DFT results

1. α-AlF3(01-12) at the pentacoordinated surface site, reaction Al(CO)* + 3 F* → Al vacancy + AlF3(CO)(g) at a top Al atom (originally bonded to 5 F), periodic surface cell, 1.92 nm² in area: HSE06-D3(BJ)//r2SCAN+rVV10 (remark: not checked against measurements) desorption energy (E_des) of the etch product 5.44 eV
2. amorphous HfF4 (a-HfF4), reaction HfCl* + 3 F* → Hf vacancy + HfF3Cl(g) at a top Hf atom (originally bonded to 6 F), periodic surface cell, 1.39 nm² in area: rev-vdW-DF2//r2SCAN+rVV10 (remark: not checked against measurements; one site of one small amorphous model) desorption energy (E_des) of the etch product 2.22 eV
3. (-111) crystal plane of beta-phase ZrF4, as a surface, reaction Zr(HCOO)* + 3 F* → Zr vacancy + ZrF3(HCOO)(g) at a top Zr atom (originally bonded to 6 F), periodic surface cell, 1.80 nm² in area: ωB97M-V//r2SCAN+rVV10 (remark: not checked against measurements) desorption energy (E_des) of the etch product 2.88 eV
4. bare anatase TiO2(101), reaction Ti(OCH3)4* + 4 H* (on O) → Ti vacancy holding 4 H + Ti(OCH3)4(g) at a top Ti atom (originally bonded to 5 O), 1.55 nm² cell: rev-vdW-DF2//r2SCAN+rVV10 (remark: not checked against measurements; a state may be metastable) desorption energy (E_des) of the etch product 2.18 eV
5. SnF4(001) surface, reaction Sn(HCOO)* + 3 F* → Sn vacancy + SnF3(HCOO)(g) at a top Sn atom (originally bonded to 6 F), periodic surface cell, 1.65 nm² in area: RPBE//r2SCAN+rVV10 (remark: not checked against measurements) desorption energy (E_des) of the etch product 1.14 eV
6. a-HfO2 surface, F surface density 6.7 nm⁻², reaction Hf(C2H5)3* + F* → Hf vacancy + HfF(C2H5)3(g) at a top Hf atom (originally bonded to 5 F and 1 O), periodic surface cell, 1.19 nm² in area: r2SCAN+rVV10 (remark: not checked against measurements; one patch of a glass that a learned potential made; the surface is metastable, as it has a lower form) desorption energy (E_des) of the etch product 3.84 eV
7. HfF4(100) surface, reaction Hf(hfac)4* → Hf vacancy + Hf(hfac)4(g) at a top Hf atom (originally bonded to 6 F), periodic surface cell, 1.52 nm² in area: r2SCAN+rVV10 (remark: not checked against measurements; a state may be metastable; crowded by its periodic images) desorption energy (E_des) of the etch product 1.72 eV
8. amorphous GaF3, reaction GaCl3* → Ga vacancy + GaCl3(g) at a top Ga atom (originally bonded to 5 F), 1.39 nm² cell: RPBE//r2SCAN+rVV10 (remark: not checked against measurements; one site of one small amorphous model) desorption energy (E_des) of the etch product 0.54 eV
9. fluorinated m-HfO2(-111), F areal density 18.3 × 10¹⁴ cm⁻², reaction Hf(CO)2* + 4 F* → Hf vacancy + HfF4(CO)2(g) at a top Hf atom (originally bonded to already come out onto the surface, 6.3 Å from its site, and has 6 F), for a reconstructed variant of the surface, lateral cell area 1.31 nm²: RPBE//r2SCAN+rVV10 (remark: not checked against measurements; the surface has many rebuilt forms, and lower ones may exist; the surface is metastable, as it has a lower form) desorption energy (E_des) of the etch product 0.19 eV
10. surface-fluorinated α-Al2O3(0001), 15.3 F nm⁻², reaction Al(NH3)2* + 3 F* → Al vacancy + AlF3(NH3)2(g) at a top Al atom (originally bonded to 3 O and 3 F), periodic surface cell, 1.37 nm² in area: RPBE//r2SCAN+rVV10 (remark: not checked against measurements) desorption energy (E_des) of the etch product 0.24 eV
11. sixfold-coordinated site on ScF3(100), reaction Sc(acac)* + 2 F* → Sc vacancy + ScF2(acac)(g) at a top Sc atom (originally bonded to 6 F), periodic surface cell, 1.62 nm² in area: HSE06-D3(BJ)//r2SCAN+rVV10 (remark: not checked against measurements; includes a rearrangement of the surface; the vacancy's form may be peculiar to r2SCAN+rVV10) desorption energy (E_des) of the etch product 5.07 eV
12. CoCl2(10-14), reaction CoBr2* → Co vacancy + CoBr2(g) at a top Co atom (originally bonded to 5 Cl), 1.49 nm² cell: rev-vdW-DF2//r2SCAN+rVV10 (remark: not checked against measurements) desorption energy (E_des) of the etch product 2.15 eV
13. Co(0001) + adatom, reaction Co(CH3COO)2* → Co(CH3COO)2(g) at the added Co atom (originally bonded to 3 Co), periodic surface cell, 1.31 nm² in area: r2SCAN+rVV10 (remark: not checked against measurements; another spin state is close in energy) desorption energy (E_des) of the etch product 3.81 eV
14. LaF3(0001) surface, reaction La(NMe2)* + 2 F* → La vacancy + LaF2(NMe2)(g) at a top La atom (originally bonded to 9 F), periodic surface cell, 1.33 nm² in area: HSE06-D3(BJ)//r2SCAN+rVV10 (remark: not checked against measurements) desorption energy (E_des) of the etch product 5.63 eV
15. fluorine-passivated β-Ga2O3(010) with 11.6 fluorine atoms per nm², reaction GaH* + 2 F* → Ga vacancy + GaHF2(g) at a top Ga atom (originally bonded to 3 F and 2 O), periodic surface cell, 1.37 nm² in area: r2SCAN+rVV10 (remark: not checked against measurements; a state may be metastable; the surface is metastable, as it has a lower form) desorption energy (E_des) of the etch product 4.39 eV
16. pristine wurtzite ZnO(10-10), reaction ZnCl2(py)2* + 2 H* (on O) → Zn vacancy holding 2 H + ZnCl2(py)2(g) (py = pyridine) at a top Zn atom (originally bonded to 3 O), periodic surface cell, 1.34 nm² in area: ωB97M-V//r2SCAN+rVV10 (remark: not checked against measurements; a state may be metastable) desorption energy (E_des) of the etch product 3.28 eV
17. NiCl2(10-14), reaction Ni(OH)* + Cl* → Ni vacancy + NiCl(OH)(g) at a top Ni atom (originally bonded to 5 Cl), 1.44 nm² cell: HSE06-D3(BJ)//r2SCAN+rVV10 (remark: not checked against measurements) desorption energy (E_des) of the etch product 3.74 eV
18. fluorinated m-ZrO2(-111), F areal density 18.0 × 10¹⁴ cm⁻², reaction Zr(CO)* + 4 F* → Zr vacancy + ZrF4(CO)(g) at a top Zr atom (originally bonded to already come out onto the surface, 6.4 Å from its site, and has 6 F), for a reconstructed variant of the surface, lateral cell area 1.33 nm²: RPBE//r2SCAN+rVV10 (remark: not checked against measurements; a state may be metastable; the surface has many rebuilt forms, and lower ones may exist; the surface is metastable, as it has a lower form) desorption energy (E_des) of the etch product 0.46 eV
19. amorphous AlOF (a-AlOF), reaction Al(OCH3)* + 2 F* → Al vacancy + AlF2(OCH3)(g) at a top Al atom (originally bonded to 4 F and 2 O), for a reconstructed variant of the surface, lateral cell area 1.39 nm²: RPBE//r2SCAN+rVV10 (remark: not checked against measurements; one site of one small amorphous model) desorption energy (E_des) of the etch product 3.23 eV